hybrid DFT (HSE06) gives the (100) face of tetragonal ordered Zr<sub>0.5</sub>Ti<sub>0.5</sub>O<sub>2</sub> in I-4m2, No. 119 (3.9 Å film) an electron affinity (EA) of 3.09 eV.
DFT-LDA gives the (11-20) face of trigonal Sn<sub>2</sub>SiGe<sub>3</sub> in P3m1, No. 156 (6.3 Å film, hydrogen-capped) an electron affinity (EA) of 3.35 eV.
DFT-LDA predicts that an InGaAl2N4(100) slab in I-4 (4.5 Å thick film) has an electron affinity (EA) of 3.77 eV.
r²SCAN+rVV10 gives a nanosheet of orthorhombic diantimony trisulfide in Pnma, No. 62 (2 layers) an electron affinity (EA) of 4.11 eV.
PBE+SOC gives the (110) face of zinc-blende gallium monoarsenide (10.0 Å film) an electron affinity (EA) of 3.98 eV. Measurements on the (110) surface of GaAs (F-43m) find an electron affinity of 4.07 eV (single crystal, (110) face, photoelectric threshold minus gap).
DFT (r2SCAN) predicts that a thin (110)-oriented layer of SrCa<sub>2</sub>F<sub>6</sub> (about 10 Å thick ({111} on the underlying cubic axes), with Br for the outermost F) has an electron affinity (EA) of 3.28 eV.
revPBE gives the (11-20) face of rhombohedral ordered Cd<sub>0.5</sub>Zn<sub>0.5</sub>Se in R3m, No. 160 (8.1 Å film) an electron affinity (EA) of 3.76 eV.
HSE06@PBE predicts that a nanosheet of hexagonal WSeTe in P6<sub>3</sub>mc, No. 186 (2 layers) (remark: doubtful) has an electron affinity (EA) of 4.24 eV.